Simulation summary

| Compound | Space group | Functional | n(0) | Clamped-ion dielectric permittivity ε(∞) | Refractive index at a wavelength of 589 nm | Birefringence Δn at long wavelengths | Birefringence at a wavelength of 589 nm | Direct absorption onset at α = 1 μm⁻¹ [eV] |
|---|---|---|---|---|---|---|---|---|
| CsTlCo2Cl8 | P-1 | r2SCAN+U+rVV10 shifted to the HSE06 gap | 1.94 | 3.76 | 2.19 | 0.024 | 0.428 | 2.03 |